Simulation summary

An O atom (bonded to 1 Ga and 2 Zn; 2.88 Å from the defect) at an O vacancy holding one H (charge -1; as H on metal; the missing O was bonded to 1 Ga and 3 Zn; nearest metals Zn at 1.4 Å, Zn at 1.9 Å, Zn at 2.0 Å, Ga at 2.3 Å and Zn at 3.3 Å) in amorphous GaZnO_x (Ga/Zn = 1/5) was studied in LAK on r²SCAN geometries (remark: such values missed their lab check; a learned potential made the glass; it may ionize in a larger cell; metals trap two of the electrons, and in HSE06 such forms are almost never as stable as charge +1), where its ¹⁷O C_Q equals 2.98 MHz. adsorbed CH3F on bare Ru(0001) (molecular adsorption, coverage 0.99 nm⁻²) was studied in r²SCAN+rVV10, where its distortion energy of the surface on adsorption equals 0.02 eV, its adsorbate deformation energy equals 0.01 eV, its interaction energy (E_int) of the distorted fragments, adsorbate and surface equals -0.45 eV, its E_ads,nl (nonlocal dispersion part of the adsorption energy) equals -0.20 eV, its ΔE_ZPE on adsorption equals 0.02 eV and its largest harmonic wavenumber of the adsorbed species equals 3145 cm-1.